First-principles data

Al₄Co₂RhIr (P4/mmm, no. 123); PBEsol+DMFT; largest lasting moment of a d shell in the paramagnet 0.247 μB; largest instantaneous moment of a d shell 1.360 μB; mass enhancement of the quasiparticles 1.421
ZnPt₂Fe (P4/mmm, no. 123), (110) slab, 3.9 Å film; PBEsol+DMFT; largest lasting moment of a d shell in the paramagnet 2.884 μB; largest instantaneous moment of a d shell 3.014 μB
GaTi₂C MAX phase (P6₃/mmc, no. 194), substitutional Cl impurity at the C site, 1 in 8; PBEsol+DMFT; largest lasting moment of a d shell in the paramagnet 0.131 μB; largest instantaneous moment of a d shell 1.599 μB
CoRuTa (P6₃/mmc, no. 194), (10-10) slab, 7.3 Å film; PBEsol+DMFT; largest lasting moment of a d shell in the paramagnet 0.712 μB; largest instantaneous moment of a d shell 1.518 μB; mass enhancement of the quasiparticles 2.057
Cu₂LuO₄ (I4₁/a, no. 88); PBEsol+DMFT; largest lasting moment of a d shell in the paramagnet 0.332 μB; largest instantaneous moment of a d shell 0.862 μB; mass enhancement of the quasiparticles 2.104
inverse Heusler CoMn₂Ge; PBEsol+DMFT; largest lasting moment of a d shell in the paramagnet 2.796 μB; largest instantaneous moment of a d shell 3.114 μB
Ni₈Ir (I4/mmm, no. 139), neutral Ir on the Ni site (next to 1 Ir and 11 Ni), 27-atom cell; PBEsol+DMFT; largest lasting moment of a d shell in the paramagnet 0.303 μB; largest instantaneous moment of a d shell 1.052 μB
CrTi₃N₄ (Pmmm, no. 47), neutral H interstitial, 32-atom cell; PBEsol+DMFT; largest lasting moment of a d shell in the paramagnet 2.279 μB; largest instantaneous moment of a d shell 2.658 μB